First-principles data

r²SCAN predicts that the Y-Co-Ga compound YCo₂Ga [Pmma, No. 51] has a field gradient Vzz (Y) of 4.49 ×10²¹ V/m², a field gradient's asymmetry (Y) of 0.58, a field gradient Vzz (Ga) of 5.00 ×10²¹ V/m², a field gradient's asymmetry (Ga) of 0.49, a quadrupole coupling size (Ga) of 20.7 MHz and a highest NQR line (Ga) of 10.7 MHz. r²SCAN gives Mo₂FeB₂ (molybdenum iron boride) [Immm, No. 71] a field gradient Vzz (Mo) of 1.08 ×10²¹ V/m², a field gradient's asymmetry (Mo) of 0.87, a quadrupole coupling size (Mo) of 0.573 MHz, a highest NQR line (Mo) of 0.155 MHz, a field gradient Vzz (Fe) of 2.06 ×10²¹ V/m² and a field gradient's asymmetry (Fe) of 0.33. r²SCAN gives the Cu-Ag-Au compound Cu₄AgAu₇ [P1̄, No. 2] a field gradient Vzz (Ag) of 2.86 ×10²¹ V/m² and a field gradient's asymmetry (Ag) of 0.41. r²SCAN gives the Ru-Ag-Zn compound Ru₂AgZn₉ [P4/mmm, No. 123] a field gradient Vzz (Ru) of -0.29 ×10²¹ V/m², a field gradient's asymmetry (Ru) of 0.00, a quadrupole coupling size (Ru) of 3.19 MHz, a highest NQR line (Ru) of 0.956 MHz, a field gradient Vzz (Ag) of 0.95 ×10²¹ V/m² and a field gradient's asymmetry (Ag) of 0.00. r²SCAN gives the Ba-Pd-Zn compound BaPd₂Zn₉ [I4₁/amd, No. 141] a field gradient Vzz (Ba) of 0.28 ×10²¹ V/m², a field gradient's asymmetry (Ba) of 0.00, a quadrupole coupling size (Ba) of 1.59 MHz, a highest NQR line (Ba) of 0.793 MHz, a field gradient Vzz (Pd) of 4.94 ×10²¹ V/m² and a field gradient's asymmetry (Pd) of 0.42. r²SCAN predicts that LaNiCuIn2 [P4/nmm] has a field gradient Vzz (La) of 5.25 ×10²¹ V/m², a field gradient's asymmetry (La) of 0.00, a quadrupole coupling size (La) of 26.1 MHz, a highest NQR line (La) of 5.60 MHz, a field gradient Vzz (Ni) of -0.16 ×10²¹ V/m² and a field gradient's asymmetry (Ni) of 0.00. r²SCAN gives the Ti-Cr-Au compound Ti₄CrAu₃ [P4/mmm, No. 123] a field gradient Vzz (Cr) of 4.47 ×10²¹ V/m², a field gradient's asymmetry (Cr) of 0.00, a quadrupole coupling size (Cr) of 16.2 MHz and a highest NQR line (Cr) of 8.11 MHz. r²SCAN gives Hf3ZnAl2 [P4/mmm] a field gradient Vzz (Zn) of -4.01 ×10²¹ V/m², a field gradient's asymmetry (Zn) of 0.00, a quadrupole coupling size (Zn) of 11.8 MHz, a highest NQR line (Zn) of 3.54 MHz, a field gradient Vzz (Al) of -2.55 ×10²¹ V/m² and a field gradient's asymmetry (Al) of 0.00. r²SCAN gives Ni7InAs2 [I4/mmm] a field gradient Vzz (In) of -2.47 ×10²¹ V/m², a field gradient's asymmetry (In) of 0.00, a quadrupole coupling size (In) of 46.1 MHz, a highest NQR line (In) of 7.68 MHz, a field gradient Vzz (As) of 1.21 ×10²¹ V/m² and a field gradient's asymmetry (As) of 0.00. r2SCAN+rVV10 predicts that C₉H₂₂ClNO₆ [P1̄, No. 2] has a field gradient Vzz (N) of -2.70 ×10²¹ V/m², a field gradient's asymmetry (N) of 0.07, a quadrupole coupling size (N) of 1.34 MHz, a highest NQR line (N) of 1.03 MHz, a field gradient Vzz (Cl) of 3.79 ×10²¹ V/m² and a field gradient's asymmetry (Cl) of 0.68. r2SCAN+rVV10 gives K₂CuCrSe₄ (potassium copper chromium selenide) [Fddd, No. 70] a field gradient Vzz (Se) of -9.77 ×10²¹ V/m² and a field gradient's asymmetry (Se) of 0.28. r²SCAN gives K₃InF₆ (potassium indium fluoride) [Pn3̄, No. 201] a field gradient Vzz (In) of -0.58 ×10²¹ V/m², a field gradient's asymmetry (In) of 0.00, a quadrupole coupling size (In) of 10.8 MHz, a highest NQR line (In) of 1.80 MHz, a field gradient Vzz (F) of 6.46 ×10²¹ V/m² and a field gradient's asymmetry (F) of 0.15.